crystal	symmetry	system	theory	remark	substitutional energy [eV]
YPd4Au3	Pmma	Cd dopant on a Pd site (Cd(Pd)) (site 1 of 2), site fraction 1/16	HSE06	doubtful: it includes the strain energy of another functional's geometry	0.3
A15 triniobium aluminide	-	Be dopant on an Al site (Be(Al)), site fraction 1/8	HSE06	-	1.2
Ruddlesden-Popper K3Zn2F7	-	Ca dopant on a K site (Ca(K)) (12-fold site), site fraction 1/6	r²SCAN	-	0.6
A15 V3Ir	Pm-3n	Mg substituting for V, 1 in 24	PBEsol	-	1.5